Calculated properties

CdGaAsS [R3m] by PET-MAD-S 1.6 (machine-learned potential) -> lowest optical phonon at the zone centre (negative if imaginary) 51.58 cm⁻¹
Cs₂K₂Mg₄SbAs₃ [I4mm] by DFT (PBEsol) -> longitudinal speed of sound in a polycrystal 3.325 km/s, transverse speed of sound in a polycrystal 1.957 km/s, elastic Debye temperature 207.7 K